Simulation summary

[rev-vdW-DF2] reaction of adsorbed MoI2 with adsorbed hydrogen to form adsorbed MoI and adsorbed HI on Mo/Si-terminated tetragonal MoSi2(110) (remark: a lower path, on which other bonds change too, may exist): Mo-I distance in the transition state (breaking bond) = 4.36 Å, I-H distance in the transition state (forming bond) = 1.77 Å, magnitude of the transition state's imaginary frequency (rigid slab) = 293 cm-1, net Bader charge on the adsorbate in the transition state = -0.49 e, zero-point correction to the forward barrier = -0.05 eV